The (Si_Hf + Zr_Hf) complex in monoclinic hafnium oxide (charge state 0) was studied in r2SCAN meta-GGA, where its Bader charge of O (one atom 1.0 Å from the defect's centre) equals -1.51 e, its Bader charge of O (one atom 1.6 Å from the defect's centre) equals -1.30 e, its Bader charge of O (one atom 2.7 Å from the defect's centre, the lower in value of 2 sorts there) equals -1.47 e, its Bader charge of O (one atom 2.7 Å from the defect's centre, the higher in value of 2 sorts there) equals -1.28 e, its Bader charge of O (one atom 2.9 Å from the defect's centre, the lower in value of 2 sorts there) equals -1.46 e and its Bader charge of O (one atom 2.9 Å from the defect's centre, the higher in value of 2 sorts there) equals -1.31 e.